{"compound": "Mn8O21", "space_group": "P-1", "method": "r²SCAN+U", "total magnetic moment per atom [Bohr magnetons per atom]": 0.00}
{"compound": "C22H32Cl2Cu2N6O10", "space_group": "P-1", "method": "r²SCAN+rVV10", "total magnetic moment per atom [Bohr magnetons per atom]": 0.00}
{"compound": "CePdGa3", "space_group": "Cmcm", "method": "r2SCAN meta-GGA", "total magnetic moment per atom [Bohr magnetons per atom]": 0.00}
{"compound": "CsPuO2(CO3)", "space_group": "P63/mmc", "method": "r²SCAN+U", "total magnetic moment per atom [Bohr magnetons per atom]": 0.00}
{"compound": "CsGdZnSe3", "space_group": "Cmcm", "method": "r²SCAN+rVV10", "total magnetic moment per atom [Bohr magnetons per atom]": 0.00}
{"compound": "Ba4Sr5", "space_group": "I4/mmm", "method": "r2SCAN meta-GGA", "total magnetic moment per atom [Bohr magnetons per atom]": 0.00}
{"compound": "Ce2SeF4", "space_group": "R-3m", "method": "r²SCAN+U", "total magnetic moment per atom [Bohr magnetons per atom]": 0.00}
{"compound": "LiWF5", "space_group": "C2/c", "method": "r²SCAN+U", "total magnetic moment per atom [Bohr magnetons per atom]": 0.00}
{"compound": "NiPt2Cu5", "space_group": "Pbam", "method": "r2SCAN meta-GGA", "total magnetic moment per atom [Bohr magnetons per atom]": 0.10}
{"compound": "UZrS3", "space_group": "Pnma", "method": "r2SCAN meta-GGA", "total magnetic moment per atom [Bohr magnetons per atom]": 0.00}
{"compound": "MgCoNi", "space_group": "Imma", "method": "r2SCAN meta-GGA", "total magnetic moment per atom [Bohr magnetons per atom]": 0.69}
{"compound": "Ba3MnTi2O8", "space_group": "P-3m1", "method": "r²SCAN+U", "total magnetic moment per atom [Bohr magnetons per atom]": 0.36}
{"compound": "ZrMnFe", "space_group": "Amm2", "method": "r2SCAN meta-GGA", "total magnetic moment per atom [Bohr magnetons per atom]": 0.97}
{"compound": "K2WF7", "space_group": "C2/c", "method": "r²SCAN+U", "total magnetic moment per atom [Bohr magnetons per atom]": 0.10}
{"compound": "La4Cu3O4S4", "space_group": "I-42m", "method": "r2SCAN meta-GGA", "total magnetic moment per atom [Bohr magnetons per atom]": 0.00}
{"compound": "Cr5Si3B", "space_group": "P63/mcm", "method": "r2SCAN meta-GGA", "total magnetic moment per atom [Bohr magnetons per atom]": 0.58}